First-principles data

r2SCAN predicts that tetragonal NiRu intermetallic [No. 123] has a magnetic moment of 0.00 μB/atom.

r2SCAN predicts that tetragonal In3AgAs2Se2 [No. 115] has a shear modulus of 20 GPa and a Young's modulus of 52 GPa.

r2SCAN predicts that CaCuGe [P-6m2] has a bulk modulus of 56 GPa.

r2SCAN predicts that the (10-10) face of trigonal ScPd2In2 intermetallic [No. 164] has a surface energy of 1.26 J/m2.

r2SCAN predicts that interstitial aluminum (Al_i) in β-Rh2As (remark: with the framework broken) has a binding energy of one added Al atom of -0.89 eV.

HSE06 gives La11InGa20O48 [F222] a formation energy of -2.54 eV/atom.

r2SCAN+rVV10 predicts that hexagonal AcN (actinium nitride) [No. 186] has a shear modulus of 17 GPa and a Young's modulus of 47 GPa.

r2SCAN gives the cubic Sb5Se8 (111) surface [No. 216] a surface energy of 0.15 J/m2.

r2SCAN gives interstitial hydrogen (H_i) in hexagonal Hf5Si3N [No. 193] a binding energy of one added H atom of -0.22 eV, a volume that one added H atom takes up of 2.4 Å³ and a change of the cell's net moment with one H atom added of 0.00 μB.

r2SCAN+rVV10 gives hexagonal zirconium osmium phosphide (ZrOsP) [No. 189] a density of 11.35 g/cm³, a cohesive energy of 7.07 eV/atom and a states at Fermi level of 0.67 per eV per atom.

r2SCAN predicts that hexagonal scandium gallium nitride (Sc3GaN2) [No. 194] has an energy of the cheapest swap of two unlike atoms of 4.27 eV.

r2SCAN predicts that rhombohedral Ca2Mg7 intermetallic [No. 166] has a shear modulus of 24 GPa and a Young's modulus of 58 GPa.

r2SCAN predicts that the hexagonal AlTi4CO2 (0001) surface [No. 194] has a surface energy of 1.91 J/m2.

HSE06 gives orthorhombic mercury cadmium selenide (HgCd3Se4) [No. 31] a calculated band gap of 1.14 eV.

HSEsol gives monoclinic calcium magnesium zinc selenide (CaMg11Zn12Se24) [No. 6] a calculated band gap of 2.86 eV.

r2SCAN predicts that Ti2MoHg [Fm-3m] has a bulk modulus of 159 GPa.

r2SCAN predicts that triclinic Ag16Cu8PtO32P7 [No. 1] has a bulk modulus of 76 GPa.

r2SCAN+rVV10 predicts that tetragonal Zn3As2 (zinc arsenide) [No. 137] has a formation energy of -0.20 eV/atom. When it is measured, the formation enthalpy is -136 kJ/mol, or -0.282 eV/atom.

r2SCAN gives rhombohedral Fe2Co2Ga intermetallic [No. 166] a largest atomic moment of 2.87 μB, a magnetisation of 1.74 T, a size of the spin polarisation at Fermi level of 39 % and a lead of parallel spins over the best other order of 155 meV per magnetic atom.

r2SCAN gives the tetragonal TaSiAs (100) surface [No. 129] (slab: large) an adsorption energy of O by r2SCAN of -1.76 eV, an adsorption energy of F by r2SCAN of -2.10 eV and an adsorption energy of O less that of F by r2SCAN of 0.34 eV.

r2SCAN gives the rock salt yttrium bismuthide (100) surface [No. 225] a work function of 3.95 eV.

r2SCAN+rVV10 gives the (211) face of tetragonal mercury cadmium telluride (HgCd4Te5) [No. 82] a surface energy of 0.44 J/m2.

HSE06 gives PdSb7Te16F48 [P1] a calculated band gap of 0.34 eV.

r2SCAN predicts that Ca2Cu12Zn5 [R-3m] has a density of 7.24 g/cm³, an energy above competing phases of 28 meV/atom, a cohesive energy of 3.18 eV/atom and a states at Fermi level of 0.35 per eV per atom.

HSE06 predicts that BaMnGaF7 [C2/c] has a calculated least direct gap of 5.26 eV and a calculated band gap with spin-orbit coupling of 5.21 eV.

r2SCAN gives cubic zinc beryllium selenide (Zn3BeSe4) [No. 215] an electron effective mass of 0.17 m_e.

r2SCAN gives interstitial helium (He_i) in hexagonal Ti3SiN2 [No. 194] a binding energy of one added He atom of -3.84 eV, a volume that one added He atom takes up of 6.7 Å³ and a change of the cell's net moment with one He atom added of 0.00 μB.

r2SCAN gives hexagonal platinum boride (Pt2B) [No. 194] a density of 17.36 g/cm³, an energy above competing phases of 91 meV/atom, a cohesive energy of 6.04 eV/atom and a states at Fermi level of 0.60 per eV per atom.

HSE06 predicts that orthorhombic Zn2MgTe2S [No. 44] has a calculated band gap of 2.60 eV.

r2SCAN gives the (31-40) surface of KMo3Se3 [P63/m] a surface energy of 0.24 J/m2.

HSEsol gives Ag2SeO4 [Fddd] a magnetic moment of 0.00 μB/atom.

r2SCAN gives the (100) face of cubic nickel indium oxide (Ni2InO4) [No. 227] a surface energy of 1.26 J/m2.